HSE12s gives the (100) surface of Zr6PtPd (I4/mmm) (7.0 Å film) a computed band gap E_g of 0.00 eV.
PBEsol+DMFT predicts that CoPt5Ni6 (Immm) has a computed band gap E_g of 0.00 eV.
rMGGAC gives Sr2Ca2Mg (I4/mmm) a computed band gap E_g of 0.00 eV.
HSE06 gives the (0001) surface of VRh3 (P63/mmc) (10.7 Å film) a computed band gap E_g of 0.00 eV.
HSE06+D3 gives an ultrathin sheet of Zr3S3Se2Te (Cm) (thickness 1 layer) a computed band gap E_g of 0.66 eV.
r2SCAN predicts that the (101) facet of Zr4AuAs (P4/mcc) (slab thickness = 4.2 Å) has a computed band gap E_g of 0.00 eV.
WC gives the (110) facet of SiN2 (Pa-3) (slab thickness = 7.9 Å) a computed band gap E_g of 0.57 eV.
r2SCAN predicts that the (010) surface of Y6SbTe3S2 (C2/m) (6.2 Å film) has a computed band gap E_g of 0.00 eV.